First-principles data

Q: What does MACE-MPA-0 (machine-learned potential) give for TaPd (Pmma)?
A: The volume is 16.2 Å3/atom.

Task: estimate the PET-OMat-S (machine-learned potential) result for Sc₃RuAg₂ (P4/mmm, #123) (+2% [001] uniaxial strain, lateral dimensions fixed) (remark: without LO-TO splitting).
Answer: ω_max(Γ) 277 cm⁻¹